{"formula": "lithium nickel oxide (Li2NiO3)", "sg": "C2/m", "xc": "G0W0 from r²SCAN", "calculated excess of the least direct gap over the band gap by G0W0, before the exciton [eV]": 0.17}
{"formula": "Bi3PdGe6O18", "sg": "P1", "xc": "r2SCAN meta-GGA", "remark": "the magnetic order is undecided", "net moment [μB per atom]": 0.0}